DFT results

Within HSEsol, Cl substituting for C in Zr2C in C2/m (1 in 12) is found to have a D(E) averaged from about 0.4 eV below to about 0.4 eV above EF of 0.501 states/eV per atom.
Within WC, indium substituting for mercury in Cu2HgGeSe2Te2 in C2 (1 in every 4 substituted) is found to have a D(E) averaged from about 0.4 eV below to about 0.4 eV above EF of 0.191 states/eV per atom.
Silicon substituting for germanium (4-fold site) in ordered CaPd2Sn0.5Ge1.5 in P-4m2 (1 in every 12 substituted) was studied in optB88-vdW, where its D(E) averaged from about 0.4 eV below to about 0.4 eV above EF equals 0.494 states/eV per atom.
Cadmium substituting for gold in SrAu2Ga in P6_3/mmc (1 in every 16 substituted) was studied in r2SCAN+SOC, where its D(E) averaged from about 0.4 eV below to about 0.4 eV above EF equals 0.432 states/eV per atom.
Tin substituting for indium in La3RhIn3Si2 in P31m (1 in every 9 substituted) was studied in HSE, where its D(E) averaged from about 0.4 eV below to about 0.4 eV above EF equals 0.332 states/eV per atom.
Within MN15-L, Pb substituting for In in Ti6In2N in P4/mmm (1 in 8) is found to have a D(E) averaged from about 0.4 eV below to about 0.4 eV above EF of 1.061 states/eV per atom.
Within rev-vdW-DF2, a neutral beryllium-on-tantalum antisite in Be17Ta2 in R-3m (38 atoms per supercell) is found to have a D(E) averaged from about 0.4 eV below to about 0.4 eV above EF of 0.157 states/eV per atom.
Aluminum substituting for indium (10-fold site) in Zn2In3 in P6_3/mmc (1 in every 18 substituted) was studied in GGA-PBEsol, where its D(E) averaged from about 0.4 eV below to about 0.4 eV above EF equals 0.365 states/eV per atom.
Within HSE, Co2AuAgSn4 in C2/m is found to have a D(E) averaged from about 0.4 eV below to about 0.4 eV above EF of 0.418 states/eV per atom.
Nickel substituting for gold in Zr3Au in P4/mmm (1 in every 8 substituted) was studied in r2SCAN+SOC, where its D(E) averaged from about 0.4 eV below to about 0.4 eV above EF equals 0.826 states/eV per atom.
Within HSE, a neutral vacant sulfur site in LaYSeS in R3m (28 atoms per supercell) is found to have a D(E) averaged from about 0.4 eV below to about 0.4 eV above EF of 0.420 states/eV per atom.
Within HSE, Si substituting for Bi in Sr2In2Bi2As in C2/m (1 in 8) is found to have a D(E) averaged from about 0.4 eV below to about 0.4 eV above EF of 0.262 states/eV per atom.
A neutral rhodium-on-lanthanum antisite in LaRhSn5 in P4/mmm (28 atoms per supercell) was studied in GGA-PBEsol, where its D(E) averaged from about 0.4 eV below to about 0.4 eV above EF equals 0.465 states/eV per atom.
Within r2SCAN+D3(BJ)-ATM, a neutral antimony-on-phosphorus antisite in Sr4SbP2 in I-42d (28 atoms per supercell) is found to have a D(E) averaged from about 0.4 eV below to about 0.4 eV above EF of 0.711 states/eV per atom.
A neutral platinum-on-copper antisite (site 5 of 5) in Pt4NiCu11 in Fmmm (32 atoms per supercell) was studied in r2SCAN+SOC, where its D(E) averaged from about 0.4 eV below to about 0.4 eV above EF equals 0.656 states/eV per atom.
Within GGA-PBEsol, a neutral vacant tantalum site in TaNb5C3 in R3 (36 atoms per supercell) is found to have a D(E) averaged from about 0.4 eV below to about 0.4 eV above EF of 0.559 states/eV per atom.
Within vdW-DF2, Fe6Ga in C2/m is found to have a D(E) averaged from about 0.4 eV below to about 0.4 eV above EF of 1.022 states/eV per atom, a spin polarization near EF of 4.53 % and a maximum site-projected spin moment of 2.239 Bohr magnetons.
Y5Ga3 in C2/m was studied in BEEF-vdW, where its D(E) averaged from about 0.4 eV below to about 0.4 eV above EF equals 1.003 states/eV per atom.
Within GGA-PBEsol, a neutral vacant lanthanum site (15-fold site) in La3Cu3Al in P2_1/m (28 atoms per supercell) is found to have a D(E) averaged from about 0.4 eV below to about 0.4 eV above EF of 0.912 states/eV per atom.
Within r²SCAN, Ti2Nb2GaC3 in P6_3/mmc is found to have a D(E) averaged from about 0.4 eV below to about 0.4 eV above EF of 0.426 states/eV per atom.
Within WC, LaCo4Al in P-6m2 is found to have a D(E) averaged from about 0.4 eV below to about 0.4 eV above EF of 1.179 states/eV per atom, a spin polarization near EF of -54.61 % and a maximum site-projected spin moment of 1.343 Bohr magnetons.
A neutral vacant copper site (site 5 of 6) in Ag5Cu6Al in Cm (36 atoms per supercell) was studied in BEEF-vdW, where its D(E) averaged from about 0.4 eV below to about 0.4 eV above EF equals 0.289 states/eV per atom.
Nb6IrNi in Pm-3 was studied in WC, where its D(E) averaged from about 0.4 eV below to about 0.4 eV above EF equals 0.901 states/eV per atom.
Iron substituting for ruthenium in Ruddlesden–Popper SRO327 in Ccce (1 in every 8 substituted) was studied in vdW-DF-cx, where its D(E) averaged from about 0.4 eV below to about 0.4 eV above EF equals 0.468 states/eV per atom, its spin polarization near EF equals -1.66 %, its net spin magnetization integrated over the cell equals 16.52 Bohr magnetons and its maximum site-projected spin moment equals 3.653 Bohr magnetons.
Hafnium substituting for titanium in Ti3Ir2Sn3 in P-62m (1 in every 9 substituted) was studied in r2SCAN-L, where its D(E) averaged from about 0.4 eV below to about 0.4 eV above EF equals 0.717 states/eV per atom.
rock-salt indium(III) arsenide in Fm-3m was studied in MS-PBEl, where its D(E) averaged from about 0.4 eV below to about 0.4 eV above EF equals 0.550 states/eV per atom.
Within DFT-LDA, lead substituting for copper in RbUCuS3 in Cmcm (1 in every 6 substituted) is found to have a D(E) averaged from about 0.4 eV below to about 0.4 eV above EF of 1.102 states/eV per atom, a spin polarization near EF of 86.02 %, a net spin magnetization integrated over the cell of 12.98 Bohr magnetons and a maximum site-projected spin moment of 1.846 Bohr magnetons.
Within rev-vdW-DF2, Sn2Ge5C in P1 is found to have a D(E) averaged from about 0.4 eV below to about 0.4 eV above EF of 0.092 states/eV per atom.
YPt6B2 in P6/mmm was studied in SCAN+rVV10, where its D(E) averaged from about 0.4 eV below to about 0.4 eV above EF equals 0.298 states/eV per atom.
Within GGA-PBEsol, arsenic substituting for phosphorus in LaFe2PN in Cmcm (1 in every 6 substituted) (remark: doubtful) is found to have a D(E) averaged from about 0.4 eV below to about 0.4 eV above EF of 0.751 states/eV per atom, a spin polarization near EF of -0.17 % and a maximum site-projected spin moment of 1.162 Bohr magnetons.
Be2Hf in P6/mmm was studied in r²SCAN, where its D(E) averaged from about 0.4 eV below to about 0.4 eV above EF equals 0.509 states/eV per atom.
Within GGA-PBEsol, a neutral palladium-on-lanthanum antisite (18-fold site) in LaPdNi3B in P6/mmm (36 atoms per supercell) is found to have a D(E) averaged from about 0.4 eV below to about 0.4 eV above EF of 0.428 states/eV per atom.